Mg3TeO6 (R3), interstitial O, in the growth that favours it most | r2SCAN with HSE06 band edges | formation energy (charge +2, Fermi level at VBM): 1.27 eV
spinel Rh2ZnO4, vanadium on the Rh site, in the growth that favours it most | r2SCAN with HSE06 band edges | formation energy (charge +2, Fermi level at VBM): -1.03 eV | formation energy (charge +1, Fermi level at VBM): -0.63 eV
monoclinic ZrO2 (P21/c), interstitial W, in the growth that favours it most | r2SCAN with HSE06 band edges (remark: further charges may be stable) | formation energy (charge +6, Fermi level at VBM): -10.14 eV | formation energy (charge +5, Fermi level at VBM): -8.83 eV | formation energy (charge +4, Fermi level at VBM): -6.78 eV | formation energy (charge +3, Fermi level at VBM): -4.17 eV | formation energy (charge +2, Fermi level at VBM): -1.09 eV | formation energy (charge +1, Fermi level at VBM): 2.56 eV
scrutinyite-type SnO2, Co on the Sn site, in the growth that favours it most | r2SCAN with HSE06 band edges (remark: further charges may be stable) | formation energy (charge +2, Fermi level at VBM): -0.10 eV
Ba2NH (R-3m), La on Ba's site, in the growth that favours it most | r2SCAN with HSE06 band edges (remark: further charges may be stable) | formation energy (charge +1, Fermi level at VBM): -1.48 eV | formation energy (charge 0, Fermi level at VBM): 0.50 eV
Ba3(PO4)2 (R-3m), interstitial O, in the growth that favours it most | r2SCAN with HSE06 band edges | formation energy (charge +2, Fermi level at VBM): 1.25 eV
Mg2SiO4 (Cmc21), N on O's site, site 4a at 0 0.01 0.25, in the growth that favours it most | r2SCAN with HSE06 band edges (remark: further charges may be stable) | formation energy (charge 0, Fermi level at VBM): 1.94 eV | formation energy (charge -1, Fermi level at VBM): 4.48 eV
VBa2N3 (Cmce, no. 64), Mo on the vanadium site, in the growth that favours it most | r2SCAN with HSE06 band edges (remark: further charges may be stable) | formation energy (charge 0, Fermi level at VBM): 0.40 eV
ZnBa2O3 (C2/c, no. 15), Eu on the Ba site, site 8f at 0.24 0.1 0.93, in the growth that favours it most | r2SCAN with HSE06 band edges | formation energy (charge +1, Fermi level at VBM): -1.73 eV | formation energy (charge 0, Fermi level at VBM): 0.62 eV
rock-salt ScN (Fm-3m, no. 225), interstitial N, in the growth that favours it most | r2SCAN with HSE06 band edges | formation energy (charge 0, Fermi level at VBM): 5.11 eV | formation energy (charge -1, Fermi level at VBM): 5.64 eV
NbLaBa2O6 (C2/m, no. 12), vacancy on the Nb sublattice, in the growth that favours it most | r2SCAN with HSE06 band edges | formation energy (charge +3, Fermi level at VBM): 1.55 eV | formation energy (charge +2, Fermi level at VBM): 2.62 eV | formation energy (charge 0, Fermi level at VBM): 5.92 eV | formation energy (charge -1, Fermi level at VBM): 7.57 eV | formation energy (charge -3, Fermi level at VBM): 11.60 eV | formation energy (charge -5, Fermi level at VBM): 16.21 eV
CdHgO2 (C2/m, no. 12), Cl on the O site, in equilibrium with the phases into which the crystal would decompose | r2SCAN with HSE06 band edges (remark: further charges may be stable; The perfect crystal gains by a distortion that a defect or a carrier set off in another calculation, so it is probably unstable at 0 K, and these numbers are for the undistorted form) | formation energy (charge +1, Fermi level at VBM): 0.06 eV
Ba3In2O6 (I4/mmm), interstitial H, in the growth that favours it most | r2SCAN with HSE06 band edges | formation energy (charge +1, Fermi level at VBM): -1.08 eV
BaZn3V2O8(OH)2 (R-3m), Si on V's site, in the growth that favours it most | r2SCAN with HSE06 band edges (remark: By its imaginary polar vibration the perfect crystal would distort at 0 K, and these numbers are for the undistorted form) | formation energy (charge 0, Fermi level at VBM): 1.82 eV | formation energy (charge -1, Fermi level at VBM): 3.07 eV
Lu2Ti4O11 (C2/c), Nb on Ti's site, site 8f at 0.03 0.48 0.4, in the growth that favours it most | r2SCAN with HSE06 band edges | formation energy (charge +1, Fermi level at VBM): -3.42 eV | formation energy (charge 0, Fermi level at VBM): 0.63 eV | formation energy (charge -1, Fermi level at VBM): 5.19 eV
Bi2Ba2O5 (P2_1/c, no. 14), Sn on the Bi site, in the growth that favours it most | r2SCAN with HSE06 band edges | formation energy (charge +1, Fermi level at VBM): -0.44 eV